formula & space group & case & functional & surface energy γ [J m-2] \\
\hline
(001) zirconium germanate surface & I4$_{1}$/a, No. 88 & slab thickness = 13.2 Å & rigid-ion Morse (force field) & 1.47 \\